DFT results

formula, case, method, remark, result
low quartz (O2Si), "v_O-mediated S_O diffusion, path: the lowest for long-range travel along one line, charge 0", DFT (PBEsol), a rival form or path lies close; not checked against measurements, "activation volume for migration (positive when the barrier increases with pressure) -2.9 Å3; biaxial strain sensitivity of the activation energy for migration, (001) plane, tension positive 44 meV/%; lower limit over orientations of the slope of hopping barrier versus tensile strain, uniaxial loading along [100] -38 meV/%; highest change in migration barrier per unit tensile strain over all orientations, uniaxial stress along [100] 107 meV/%"
clean Cu2O(111) surface, "ordered monolayer of the phosphonic acid C11H25O4P (R-PO(OH)2 → RPO3H* + H*, R = 11-hydroxyundecyl, H* on a surface anion)", BEEF-vdW on rev-vdW-DF2 geometries, "not checked against measurements; a non-stoichiometric surface may be more stable; a small difference, which magnifies errors; at one density or more, not every molecule is bonded to the surface; at one density or more, protons moved, so the layer isn't quite the equation's product; at one density or more, includes a rearrangement of the surface", ΔE_rxn per additional molecule for a coverage change from 3.23 to 4.84 nm⁻² (exothermic if negative) -1.4 eV
vanadium on W's site beside O on Se's site in free-standing monolayer 2H-WSe2, -, hybrid DFT (HSE06), not checked against measurements, pair binding energy (positive = bound) for neutral pair from neutral constituents 0.18 eV
SnCl4 on unpassivated C54-TiSi2(001), "coverage 0.64 per nm², reacted: split into SnCl2 (on Si and Ti) and 2 × Cl (on Ti), 2 Sn-Cl bonds opened", rev-vdW-DF2, "not checked against measurements; the thin slab distorts; the surface is metastable, as it has a lower form; other products may be lower", "ΔE_ads, reactive, from the gas phase (exothermic < 0) -6.73 eV"
Sr_i in amorphous Si3N4, "for q = 0, averaged over cells with only the lowest-energy site of each counted", HSE06 on r2SCAN geometries, not checked against measurements; a learned potential made the glass; the guest binds to a flaw of the glass in some cells, incorporation energy relative to an isolated Sr atom -3.20 eV
m-HfO2, "Al_Hf–N_O pair, charge state +2, at the O site coordinated by 3 Hf at 2.04–2.14 Å", DFT (r2SCAN), -, "Bader charge of one O atom 3.4 Å from the defect center (higher value of the 2 types at that distance) -1.30 e; Bader partial charge q on one hafnium atom lying 3.4 Å from the defect center 2.62 e; avg. Bader charge (2 Hf sites, 3.7 Å from defect center) 2.67 e; Bader partial charge q on one oxygen atom lying 4.1 Å from the defect center -1.31 e; Bader partial charge q on one oxygen atom lying 5.4 Å from the defect center -1.32 e"
Nb(110) with 4.9 Cl per nm² on its terrace, "etch step *NbO + *Cl → NbOCl(g) (the Nb is an adatom, and takes Cl from the terrace), 1.23 nm² cell", rev-vdW-DF2//r2SCAN+rVV10, not checked against measurements; its electronic state is in doubt; the open-shell product is less sure, ΔE_rxn (to separated products) 5.28 eV
B3 AlP, "O_i defect, net charge -2 per defect, number density 1 x 10^20/cm^3, scattering by free charge carriers excluded", r2SCAN + T-matrix and Boltzmann transport, this method missed its lab check on dopants that give free carriers; the defect's scattering is probably a little low, lattice thermal conductivity at 300 K with defect scattering from force-constant changes only (defect mass neglected) 51.6 W/m·K
gaseous Mg(thd)2⁺, "doublet, cation of: bis(2,2,6,6-tetramethyl-3,5-heptanedionato)magnesium", ωB97X-D3(BJ), -, smallest magnesium–oxygen internuclear separation (central atom to ligand) 1.895 Å; longest Mg–O distance from the central atom to a ligand 2.015 Å; minimum bond angle θ(O–Mg–O) 86 degrees; widest O–Mg–O angle 120 degrees
an isolated pair of neutral He atoms, "lowest electronic state found, classical scattering by the repulsive part of the potential, He striking He at rest, by laboratory energy", scalar-relativistic r2SCAN, this method missed its lab check on noble gases' repulsion below 80 eV, nuclear stopping cross-section Sn(E) at E = 200 eV 30.7 eV Å²; nuclear stopping cross-section Sn(E) at E = 600 eV 24.8 eV Å²
"reaction of Si(SiH3)2(OH)-SiH3 with H2O2/HF in water (Si-Si bond oxidation, silicon cluster model)", "+3 explicit H2O, [preassociated etchant] = 1 M, one-step oxidation", ωB97M-V/C-PCM//B3LYP-D4, this method missed its lab check, "G(reactant complex) − G(separated reactants) at 25 °C 21.5 kJ mol⁻¹; Gibbs energy of the transition state relative to the separated reactants (2 Si-O bonds form, Si-Si breaks, O-O breaks and 3 H transfers, 25 °C) 109.5 kJ/mol; Gibbs energy ΔG of the post-reactive complex relative to the reactants at infinite separation (25 °C) -507.4 kJ mol⁻¹"
amorphous ternary oxide containing indium and zinc in a mole ratio of 1 to 1, "O atom (neighbours Zn at 1.99 Å (which has 3 O), In at 2.08 Å (5 O), In at 2.11 Å (5 O), Zn at 2.42 Å (4 O); 2.39 Å from the defect) at an O vacancy (charge 0; the missing O was bonded to 1 In and 3 Zn; nearest metals Zn at 1.5 Å, Zn at 1.7 Å, Zn at 1.7 Å, Zn at 2.7 Å and In at 3.0 Å), broadening width 1 eV, energies corrected to reproduce the experimental peak in ZnO", LAK with a full core hole on r2SCAN geometries, such values missed their lab check; a learned potential made the glass; it may ionize in a larger cell; includes a lasting rearrangement of the glass, "E_onset (O K-edge, σ = 0.25 Mb) 531.03 eV; centre of gravity of the oxygen K-edge X-ray absorption spectrum over 528–548 eV 538.21 eV; O K-edge NEXAFS peak position (1st of 2) 533.4 eV; position of the 2nd of 2 oxygen K-edge absorption peaks 542.0 eV"